DFT results

| Crystal | Symmetry | Case | Theory | Remark | Result |
|---|---|---|---|---|---|
| FeCoPtNi | P2/m, No. 10 | -1% (100) biaxial strain | PET-OMat-S (machine-learned potential) | - | strain energy 3.175 meV/atom; mean in-plane stress (negative in compression) -4.135 GPa |
| tungsten disulphide | - | 2D slab, -0.5% equibiaxial in-plane strain | WC | - | strain energy 0.813 meV/atom; average in-plane stress (tensile positive) -0.940 N/m |
| Pb2SnNb3O9 | Cmmm, No. 65 | applied [100]–[001] shear of +2.25% | PET-OMAD-S (machine-learned potential) | - | strain energy 0.598 meV/atom; shear stress τ 0.661 GPa |
| NiPt | Amm2, No. 38 | +0.5% uniaxial deformation along [001] | CHGNet 0.3.0 (machine-learned potential) | - | strain energy 0.097 meV/atom; uniaxial stress (tension positive) 0.469 GPa |
| indium sesquioxide | Pbcn, No. 60 | applied [001]–[010] shear of +2.4% | DFT (LDA) | - | strain energy 1.283 meV/atom; shear stress τ 1.403 GPa |
| Cr4Al11 | P-1 | +2.4% uniaxial strain along [100] | MACE-MPA-0 (machine-learned potential) | - | strain energy 4.547 meV/atom; uniaxial stress (tension positive) 4.072 GPa |
| AgCuPS4 | I-4, No. 82 | +0.75% (001) biaxial strain | DFT-PBEsol | - | strain energy 0.183 meV/atom; mean in-plane stress (negative in compression) 0.277 GPa |
| MgCd3Ga5 | Fmm2, No. 42 | applied [100]–[001] shear of +2.4% | PET-OMat-S (machine-learned potential) | - | strain energy 0.267 meV/atom; shear stress τ 0.159 GPa |
| MgCd2Hg2Se5 | I-4m2, No. 119 | +1.6% (001) biaxial strain | PET-OMAD-S (machine-learned potential) | - | strain energy 1.601 meV/atom; mean in-plane stress (negative in compression) 0.583 GPa |
| Cr4BC | I422, No. 97 | +0.8% (001) biaxial strain | MACE-MPA-0 (machine-learned potential) | - | strain energy 2.457 meV/atom; mean in-plane stress (negative in compression) 5.467 GPa |
| Sn3Ge3Se5Te | P4mm, No. 99 | -1.6% (001) biaxial strain | DFT-r2SCAN | - | strain energy 6.503 meV/atom; mean in-plane stress (negative in compression) -2.482 GPa |
| BaPt3Cu2 | P6/mmm, No. 191 | -2.4% uniaxial deformation along [0001] | PET-OMAD-S (machine-learned potential) | - | strain energy 5.332 meV/atom; uniaxial stress (tension positive) -4.017 GPa |
| CaNb2S6 | C2/m, No. 12 | -1% uniaxial deformation along [100] | PET-OMat-S (machine-learned potential) | - | strain energy 0.412 meV/atom; uniaxial stress (tension positive) -0.543 GPa |
| LiTaS3 | Pnma | +3% biaxial strain in the (010) plane, other dimensions held | PET-OMAD-S (machine-learned potential) | doubtful: the cell's symmetry or starting geometry may have kept it from a lower structure | strain energy 24.58 meV/atom; mean in-plane stress (negative in compression) -0.465 GPa |
| litharge (lead monoxide) | - | applied [100]–[001] shear of +2.25% | vdW-DF-cx | - | strain energy 0.562 meV/atom; shear stress τ 0.360 GPa |
| TlGaF6 | R-3, No. 148 | +1.5% (0001) biaxial strain | PET-OMAD-S+D3(BJ) (machine-learned potential) | - | strain energy 0.608 meV/atom; mean in-plane stress (negative in compression) 0.468 GPa |
| Si2C3 | Imma | +1.6% biaxial strain in the (010) plane | r²SCAN+D3(BJ)-ATM | - | strain energy 10.65 meV/atom; mean in-plane stress (negative in compression) 9.462 GPa |
| UNi4In | F-43m, No. 216 | +1.5% strain along the [110] axis, no transverse cell relaxation | SevenNet-0 (machine-learned potential) | - | strain energy 1.825 meV/atom; uniaxial stress (tension positive) 2.679 GPa |
| Sn5SSe3Te | I4mm | +2% uniaxial strain along [001] | DFT-PBEsol | - | strain energy 2.453 meV/atom; uniaxial stress (tension positive) 1.397 GPa |
| La5Cd2Sn | I4/mcm, No. 140 | -3.6% biaxial strain parallel to (001), zero out-of-plane strain | PET-OMat-S (machine-learned potential) | - | strain energy 23.90 meV/atom; mean in-plane stress (negative in compression) -3.609 GPa |
| NiSeO3 | Pnma | -4.5% biaxial strain in the (001) plane, other dimensions held | MACE-MPA-0 (machine-learned potential) | not the ground state | strain energy 39.60 meV/atom; mean in-plane stress (negative in compression) -13.53 GPa |
| Co5Al4 | I4/mmm | -3% biaxial strain in the (001) plane | MEAM (force field) | - | strain energy 18.10 meV/atom; mean in-plane stress (negative in compression) -7.966 GPa |
| Ir6NiRu | Cmmm, No. 65 | +1.2% (001) biaxial strain | DFT-PBEsol | - | strain energy 8.777 meV/atom; mean in-plane stress (negative in compression) 8.642 GPa |
| Ruddlesden-Popper Sr2TiO4 | I4/mmm | +4.5% shear strain between [110] and [001] | PET-OMat-S+D3(BJ) (machine-learned potential) | - | strain energy 6.191 meV/atom; shear stress τ 3.154 GPa |
| Ti3Pt2NiSi3 | P3m1, No. 156 | +2% uniaxial deformation along [11-20] | PET-OMat-S (machine-learned potential) | - | strain energy 3.997 meV/atom; uniaxial stress (tension positive) 3.974 GPa |
| Pb3SnMgTe5 | R3m, No. 160 | -2% uniaxial deformation along [11-20] | PET-OMAD-S (machine-learned potential) | - | strain energy 1.456 meV/atom; uniaxial stress (tension positive) -0.733 GPa |
| Ti4CrN4 | I4/m | +2.4% biaxial strain in the (001) plane | CHGNet 0.3.0 (machine-learned potential) | - | strain energy 9.734 meV/atom; mean in-plane stress (negative in compression) 5.573 GPa |
| Fe2CoNiGe8 | Immm, No. 71 | +0.8% (010) biaxial strain | SevenNet-0 (machine-learned potential) | - | strain energy 1.291 meV/atom; mean in-plane stress (negative in compression) 1.490 GPa |
| Ni2Al3 | I4/mmm, No. 139 | +1.2% uniaxial deformation along [100] | MEAM (force field) | - | strain energy 0.086 meV/atom; uniaxial stress (tension positive) 0.209 GPa |
| InGa7Te2Se6 | P3m1, No. 156 | +2.4% (0001) biaxial strain | r²SCAN+D3(BJ) | - | strain energy 9.458 meV/atom; mean in-plane stress (negative in compression) 2.389 GPa |
| NaNCO | R3m, No. 160 | -2.4% (0001) biaxial strain | SevenNet-0 (machine-learned potential) | - | strain energy 2.347 meV/atom; mean in-plane stress (negative in compression) -1.109 GPa |
| davemaoite (calcium metasilicate) | Pm-3m, No. 221 | -0.75% (001) biaxial strain | rigid-ion Morse (force field) | - | strain energy 0.824 meV/atom; mean in-plane stress (negative in compression) -1.843 GPa |